According to r2SCAN-D4/SMD//B3LYP-D4, the rupture of the Si–N linkage of the Si(OH)₂-NH moiety in a ring-shaped silicon nitride model cluster, Si(OH)₂NH(SiH₂NH)₃, by HF in water (3 additional explicit water molecules, 1 M etchant, associative pathway, not the lowest path found) (remark: this method missed its lab check; ωB97M-V's Si-N barriers are far below those from measured etch rates) has a ΔG‡(25 °C, largest rise from reactants or any earlier minimum) of 50.2 kJ/mol.
According to ωB97M-V/C-PCM//B3LYP-D4, F⁻-induced Si-O bond rupture with NH₄⁺ present in the Si(OSiH₃)₂F-OSiH₃ cluster model of SiO₂ in aqueous media (microsolvated by 3 additional H2O, c(preassociated etchant) = 1 mol/L, associative path) (remark: this method missed its lab check) has a ΔG‡(25 °C, largest rise from reactants or any earlier minimum) of 77.3 kJ/mol and a log10 of the Eyring rate constant per bond (s⁻¹) at 25 °C and 1 M preassociated etchant of -0.7.
According to LC-ωPBE-D3(BJ)/SMD//B3LYP-D4, aqueous-phase scission of the tin–oxygen bond in Sn(OH)₃-OSn(OH)₃ (a molecular model for SnO₂) by the H₂PO₄⁻ ion (3 additional explicit H₂O, etchant at 1 mol L⁻¹, path starting with binding of the new group at the metal center) (remark: this method missed its lab check; the metal has fewer neighbors than in many solids, so may react far more easily than its film; the metal may hold too few waters; ωB97M-V's barriers on metals are below measured ones; forms with a further bridge, which can be much lower, were left out) has a ΔG‡(25 °C, largest rise from reactants or any earlier minimum) of 43.5 kJ/mol and a base-10 logarithm of the per-bond Eyring rate in s⁻¹ at 25 °C and an etchant concentration of 1 mol L⁻¹ of 5.2.
According to PBE0-D3(BJ)/SMD//B3LYP-D4, the neutral hydrolysis of the Si-O bond in the silicon oxynitride cluster model Si(NH₂)₂(OH)-OSiH₃ in water (3 additional explicit water molecules, pure water, associative pathway, not the lowest one found) (remark: this method missed its lab check) has a ΔG‡(25 °C, largest rise from reactants or any earlier minimum) of 72.5 kJ/mol.
According to LC-ωPBE-D3(BJ)/SMD//B3LYP-D4, the aqueous cleavage of the Si-N bond of Si(OH)3-N(CH3)2 (a cluster model of SiCN) by water (helped by H3PO4) (3 further explicit waters, etchant at 1 mol/L, associative path) (remark: this method missed its lab check; ωB97M-V's Si-N barriers are far below those from measured etch rates) has an activation free energy at 25 °C (largest rise from the reactants or any earlier minimum, on or off the pathway) of 36.4 kJ/mol and a base-10 logarithm of the per-bond Eyring rate in s⁻¹ at 25 °C and an etchant concentration of 1 mol L⁻¹ of 6.4.
At the r2SCAN-D4/SMD//B3LYP-D4 level, the breaking of the Si-N bond by H₂F₃⁻(aq) in SiN_x modeled as the cluster Si(NH₂)₂F-NHSiH₃ (extra explicit waters: 3, etchant: 1 M, mechanism: associative) (remark: this method missed its lab check; probably overstates the barrier, as another protonated group would leave first; ωB97M-V's Si-N barriers are far below those from measured etch rates) shows a ΔG‡(25 °C, largest rise from reactants or any earlier minimum) of 42.3 kJ/mol and a base-10 logarithm of the per-bond Eyring rate in s⁻¹ at 25 °C and an etchant concentration of 1 mol L⁻¹ of 5.4.
According to ωB97M-V/SMD//B3LYP-D4, the aqueous cleavage of the Si-N bond of Si(NH2)F2-NHSiH3 (a cluster model of silicon nitride) by F⁻ (3 further explicit waters, etchant at 1 mol/L, associative path) (remark: this method missed its lab check; ωB97M-V's Si-N barriers are far below those from measured etch rates) has an activation free energy at 25 °C (largest rise from the reactants or any earlier minimum, on or off the pathway) of 62.0 kJ/mol, a base-10 logarithm of the per-bond Eyring rate in s⁻¹ at 25 °C and an etchant concentration of 1 mol L⁻¹ of 1.9 and a log k_2 (Eyring, per bond, k_2 in M⁻¹ s⁻¹, 25 °C, infinite dilution) of 3.6.
According to PBE0-D3(BJ)/SMD//B3LYP-D4, the aqueous silicon nitride etch step in which water breaks the Si-N bond of the model cluster Si(NHSiH₃)₂(OH)-NHSiH₃ with the help of ethylene diamine (3 additional explicit water molecules, 1 M etchant, associative pathway, not the lowest path found) (remark: this method missed its lab check; ωB97M-V's Si-N barriers are far below those from measured etch rates) has a ΔG‡(25 °C, largest rise from reactants or any earlier minimum) of 59.8 kJ/mol.
At the r2SCAN-D4/SMD//B3LYP-D4 level, H₃PO₄-mediated hydrolytic cleavage of the Si–Si bond of the silicon model cluster Si(SiH₃)₂(OH)-SiH₃ in water (3 additional explicit water molecules, 1 M etchant, associative pathway, not the lowest path found) (remark: this method missed its lab check; a structure keeps a stray imaginary mode) shows a ΔG‡(25 °C, largest rise from reactants or any earlier minimum) of 119.9 kJ/mol.
According to LC-ωPBE-D3(BJ)/SMD//B3LYP-D4, the solution-phase Si-Si bond oxidation of Si(OH)₃-SiH₃ (Si cluster model, oxidizer: Br₂, solvent: water) (3 extra explicit waters, c(etchant) = 1 mol/L, oxidation in one step) (remark: this method missed its lab check) has a ΔG‡(25 °C, largest rise from reactants or any earlier minimum) of 94.7 kJ/mol and a base-10 logarithm of the per-bond Eyring rate in s⁻¹ at 25 °C and an etchant concentration of 1 mol L⁻¹ of -3.8.
At the DLPNO-CCSD(T)/CBS//B3LYP-D4 plus ωB97M-V/SMD solvation level, Si–C bond cleavage by HF in the low-k organosilicate cluster model Si(CH₃)₂(OH)-CH₃ in aqueous solution (3 additional explicit water molecules, 1 M etchant, direct pathway without an adduct, not the lowest path found) (remark: this method missed its lab check) shows a ΔG‡(25 °C, largest rise from reactants or any earlier minimum) of 190.0 kJ/mol.
According to ωB97M-V/C-PCM//B3LYP-D4, hydrolytic cleavage of the germanium–oxygen bond of the GeO₂ model compound GeCl(OH)₂-OGeH₃ by H₃O⁺ in aqueous acid (extra explicit waters: 3, etchant: 1 M, mechanism: associative) (remark: this method missed its lab check) has a ΔG‡(25 °C, largest rise from reactants or any earlier minimum) of 59.8 kJ/mol and a base-10 logarithm of the per-bond Eyring rate in s⁻¹ at 25 °C and an etchant concentration of 1 mol L⁻¹ of 2.3.
According to r2SCAN-D4/SMD//B3LYP-D4, the aqueous cleavage of the Si-O bond of Si(OH)2(O⁻)-OSiH3 (a cluster model of SiO2 in an alkali) by water (3 further explicit waters, in pure water, associative path) (remark: this method missed its lab check) has a ΔG‡(25 °C, largest rise from reactants or any earlier minimum) of 52.4 kJ/mol and a log10 of the Eyring rate constant per bond (s⁻¹) in pure water at 25 °C of 3.6.
At the ωB97M-V/SMD//B3LYP-D4 level, the aqueous cleavage of the Si-N bond of Si(NH2)3-NHSi(OH)3 (a cluster model of silicon nitride) by OH⁻ (3 further explicit waters, etchant at 1 mol/L, associative path) (remark: this method missed its lab check; ωB97M-V's Si-N barriers are far below those from measured etch rates) shows a ΔG‡(25 °C, largest rise from reactants or any earlier minimum) of 53.6 kJ/mol, a base-10 logarithm of the per-bond Eyring rate in s⁻¹ at 25 °C and an etchant concentration of 1 mol L⁻¹ of 3.4 and a log k_2 (Eyring, per bond, k_2 in M⁻¹ s⁻¹, 25 °C, infinite dilution) of 4.3.
At the ωB97M-V/C-PCM//B3LYP-D4 level, the aqueous cleavage of the Hf-O bond of Hf(OH)3-OTi(OH)3 (a cluster model of doped or mixed HfO2) by H2O2 (keeping its O-O bond) (3 further explicit waters, etchant at 1 mol/L, an alternative to the lowest path found, a path on which the metal first binds the new group) (remark: this method missed its lab check; the metal has fewer neighbors than in many solids, so may react far more easily than its film; the metal may hold too few waters; ωB97M-V's barriers on metals are below measured ones; forms with a further bridge, which can be much lower, were left out) shows a ΔG‡(25 °C, largest rise from reactants or any earlier minimum) of 96.8 kJ/mol.
At the LC-ωPBE-D3(BJ)/SMD//B3LYP-D4 level, the aqueous cleavage of the Zn-O bond of Zn(OH)(H2O)2-OIn(OH)2(H2O) (a cluster model of an oxide of In, Ga, Zn or Sn, such as IGZO or ITO) by water (model with 3 extra explicit waters, bond hydrolysis in pure water) (remark: this method missed its lab check; the metal has fewer neighbors than in many solids, so may react far more easily than its film; the metal may hold too few waters; ωB97M-V's barriers on metals are below measured ones; forms with a further bridge, which can be much lower, were left out) shows a ΔG‡(25 °C, largest rise from reactants or any earlier minimum) of 38.2 kJ/mol and a log10 of the Eyring rate constant per bond (s⁻¹) in pure water at 25 °C of 6.1.
According to ωB97M-V/SMD//B3LYP-D4, the breaking of the Si-N bond by HF₂⁻(aq) in SiN_x modeled as the cluster Si(NH₂)₂(OH)-NH₂ (extra explicit waters: 3, etchant: 1 M, mechanism: associative) (remark: this method missed its lab check; ωB97M-V's Si-N barriers are far below those from measured etch rates) has a ΔG‡(25 °C, largest rise from reactants or any earlier minimum) of 33.9 kJ/mol, a base-10 logarithm of the per-bond Eyring rate in s⁻¹ at 25 °C and an etchant concentration of 1 mol L⁻¹ of 6.9 and a log k_2 (Eyring, per bond, k_2 in M⁻¹ s⁻¹, 25 °C, infinite dilution) of 6.9.
According to LC-ωPBE-D3(BJ)/SMD//B3LYP-D4, the aqueous cleavage of the Si-O bond of SiF3-OSiH3 (a cluster model of SiO2) by HF with H3PO4 (3 further explicit waters, etchant at 1 mol/L, its parts already together, associative path) (remark: this method missed its lab check) has a ΔG‡(25 °C, largest rise from reactants or any earlier minimum) of 39.6 kJ/mol and a log10 of the Eyring rate constant per bond (s⁻¹) at 25 °C and 1 M preassociated etchant of 5.8.
At the ωB97M-V/SMD//B3LYP-D4 level, the cleavage of the Si–O bond in the Hf silicate model cluster Si(OH)₃-OHf(OH)₃ by aqueous HF (extra explicit waters: 3, etchant: 1 M, mechanism: associative) (remark: this method missed its lab check; the metal has fewer neighbors than in many solids, so may react far more easily than its film; the metal may hold too few waters; forms with a further bridge, which can be much lower, were left out) shows a ΔG‡(25 °C, largest rise from reactants or any earlier minimum) of 63.5 kJ/mol and a base-10 logarithm of the per-bond Eyring rate in s⁻¹ at 25 °C and an etchant concentration of 1 mol L⁻¹ of 1.7.
At the LC-ωPBE-D3(BJ)/SMD//B3LYP-D4 level, the aqueous cleavage of the Hf-N bond of Hf(NH2)3-NHHf(NH2)3 (a cluster model of a nitrogen-rich nitride of Hf) by F⁻ (3 additional explicit waters, etchant concentration 1 mol L⁻¹, via initial coordination of the entering ligand to the metal, not the lowest route located) (remark: this method missed its lab check; the metal has fewer neighbors than in many solids, so may react far more easily than its film; the metal may hold too few waters; ωB97M-V's barriers on metals are below measured ones; forms with a further bridge, which can be much lower, were left out) shows a ΔG‡(25 °C, largest rise from reactants or any earlier minimum) of 31.9 kJ/mol.
At the ωB97M-V/SMD//B3LYP-D4 level, the aqueous cleavage of the Si-N bond of Si(OSiH3)2(NH2)-NHSiH3 (a cluster model of silicon oxynitride) by F⁻ (3 further explicit waters, etchant at 1 mol/L, an alternative to the lowest path found, associative path) (remark: this method missed its lab check; ωB97M-V's Si-N barriers are far below those from measured etch rates) shows a ΔG‡(25 °C, largest rise from reactants or any earlier minimum) of 86.6 kJ/mol.
According to ωB97M-V/SMD//B3LYP-D4, the cleavage of the Al–N bond by aqueous Cl⁻ in the Al(OH)₂(H₂O)-NHAl(OH)₂(H₂O) cluster model of AlN (3 additional explicit H₂O, etchant at 1 mol L⁻¹, path starting with binding of the new group at the metal center) (remark: this method missed its lab check; the metal has fewer neighbors than in many solids, so may react far more easily than its film; the metal may hold too few waters; ωB97M-V's barriers on metals are below measured ones; forms with a further bridge, which can be much lower, were left out) has a ΔG‡(25 °C, largest rise from reactants or any earlier minimum) of 53.3 kJ/mol and a base-10 logarithm of the per-bond Eyring rate in s⁻¹ at 25 °C and an etchant concentration of 1 mol L⁻¹ of 3.5.
According to ωB97M-V/SMD//B3LYP-D4, Si–Si bond cleavage by water in the Si cluster model Si(SiH₃)₂(OH)-SiH₃ in the aqueous phase (6 additional explicit water molecules, pure water, associative pathway, not the lowest one found) (remark: this method missed its lab check) has a ΔG‡(25 °C, largest rise from reactants or any earlier minimum) of 102.7 kJ/mol.
According to ωB97M-V/SMD//B3LYP-D4, H₃PO₄-assisted hydrolysis of the Si–N bond in the silicon nitride cluster model Si(NH₂)₃-N(SiH₃)₂ in aqueous solution (extra explicit waters: 3, etchant: 1 M, mechanism: associative) (remark: this method missed its lab check; probably overstates the barrier, as another protonated group would leave first; ωB97M-V's Si-N barriers are far below those from measured etch rates) has an activation free energy at 25 °C (largest rise from the reactants or any earlier minimum, on or off the pathway) of 95.6 kJ/mol and a base-10 logarithm of the per-bond Eyring rate in s⁻¹ at 25 °C and an etchant concentration of 1 mol L⁻¹ of -4.0.
According to PBE0-D3(BJ)/SMD//B3LYP-D4, the aqueous cleavage of the Si-N bond of Si(NHSiH3)(OSiH3)(OH)-NHSiH3 (a cluster model of silicon oxynitride) by water (3 further explicit waters, in pure water, associative path) (remark: this method missed its lab check; ωB97M-V's Si-N barriers are far below those from measured etch rates) has a ΔG‡(25 °C, largest rise from reactants or any earlier minimum) of 79.6 kJ/mol and a log10 of the Eyring rate constant per bond (s⁻¹) in pure water at 25 °C of -1.2.
According to r2SCAN-D4/SMD//B3LYP-D4, the breaking of the Si-N bond by H₂F₃⁻(aq) in SiN_x modeled as the cluster Si(OH)₃-N(SiH₃)₂ (extra explicit waters: 3, etchant: 1 M, mechanism: associative) (remark: this method missed its lab check; ωB97M-V's Si-N barriers are far below those from measured etch rates) has a ΔG‡(25 °C, largest rise from reactants or any earlier minimum) of 49.5 kJ/mol and a base-10 logarithm of the per-bond Eyring rate in s⁻¹ at 25 °C and an etchant concentration of 1 mol L⁻¹ of 4.1.
At the ωB97M-V/C-PCM//B3LYP-D4 level, wet-chemical Ge-Si bond oxidation in native-oxide-capped SiGe (cluster model Ge(OSiH₃)₂(SiH₃)-SiH₃) by aqueous HO₂⁻ (reactants plus 3 explicit H2O, etchant conc. 1 M, multistep oxidative route) (remark: this method missed its lab check; ωB97M-V's barriers for Ge and SiGe are far above those from measured etch rates) shows a ΔG‡(25 °C, largest rise from reactants or any earlier minimum) of 35.3 kJ/mol and a base-10 logarithm of the per-bond Eyring rate in s⁻¹ at 25 °C and an etchant concentration of 1 mol L⁻¹ of 6.6.
According to PBE0-D3(BJ)/SMD//B3LYP-D4, H₂O₂-mediated oxidation of the Ge–Ge bond of GeH(GeH₃)(SiH₃)-GeH₃ (a molecular model of SiGe) in water (3 extra explicit waters, c(etchant) = 1 mol/L, oxidation in one step) (remark: this method missed its lab check; B3LYP-D4 and ωB97M-V disagree, so the saddle may be misplaced; ωB97M-V's barriers for Ge and SiGe are far above those from measured etch rates) has a ΔG‡(25 °C, largest rise from reactants or any earlier minimum) of 157.0 kJ/mol and a base-10 logarithm of the per-bond Eyring rate in s⁻¹ at 25 °C and an etchant concentration of 1 mol L⁻¹ of -14.7.
According to ωB97M-V/SMD//B3LYP-D4, the Si–Ge bond-breaking step in the wet etching of SiGe (modeled by the SiH₂(GeH₃)-GeH₃ cluster) by aqueous HF with HCl (3 extra explicit H2O, [preassociated etchant] = 1 M, direct route, no adduct) (remark: this method missed its lab check; ωB97M-V's barriers for Ge and SiGe are far above those from measured etch rates) has a ΔG‡(25 °C, largest rise from reactants or any earlier minimum) of 116.1 kJ/mol and a log10 of the Eyring rate constant per bond (s⁻¹) at 25 °C and 1 M preassociated etchant of -7.5.
According to r2SCAN-D4/SMD//B3LYP-D4, the aqueous cleavage of the Si-As bond of SiH2(OH)-AsH2 (a cluster model of arsenic-doped silicon) by OH⁻ (extra explicit waters: 3, etchant: 1 M, mechanism: associative) (remark: this method missed its lab check) has a ΔG‡(25 °C, largest rise from reactants or any earlier minimum) of 53.5 kJ/mol and a base-10 logarithm of the per-bond Eyring rate in s⁻¹ at 25 °C and an etchant concentration of 1 mol L⁻¹ of 3.4.
At the LC-ωPBE-D3(BJ)/SMD//B3LYP-D4 level, Si-Si bond cleavage by aqueous HF in the SiH₂(OH)-Si(SiH₃)(GeH₃)₂ cluster model of SiGe (extra explicit waters: 3, etchant: 1 M, mechanism: associative) (remark: this method missed its lab check) shows a ΔG‡(25 °C, largest rise from reactants or any earlier minimum) of 85.8 kJ/mol and a base-10 logarithm of the per-bond Eyring rate in s⁻¹ at 25 °C and an etchant concentration of 1 mol L⁻¹ of -2.2.
According to ωB97M-V/C-PCM//B3LYP-D4, the aqueous cleavage of the Ge-Cl bond of Ge(OH)3-Cl by water (3 further explicit waters, in pure water, an alternative to the lowest path found, associative path) (remark: this method missed its lab check) has a ΔG‡(25 °C, largest rise from reactants or any earlier minimum) of 27.4 kJ/mol.